DFT results

Task: estimate the r²SCAN result for CuSe in #129 (wavelength: 633, thickness: 10).
Answer: CIELAB a* 53, CIELAB b* 10, chroma C* 54, solar absorptance αs (flat surface) 39 %, luminous transmittance in daylight (10 nm film) 85 % and hyperbolic bandwidth 0.00 eV

Task: estimate the r2SCAN+rVV10 result for CaPdN in P4/nmm.
Answer: net magnetization 0.3 μB/atom

Task: estimate the r²SCAN result for PdVS2 in #194.
Answer: solar absorptance αs (flat surface) 56 % and luminous transmittance in daylight (200 nm film) 0.0 %

Task: estimate the HSE result for PbMg2SnO6 in #146.
Answer: net magnetization 0.0 μB/atom